Calculated properties

[HSE] SrCaCdAsP in Cmc21: largest normal-mode wavenumber at the simulation cell's Brillouin-zone center = 275.3 cm^-1
[HSE] magnesium molybdate in C2/c: conduction-band effective mass = 2.31 m_e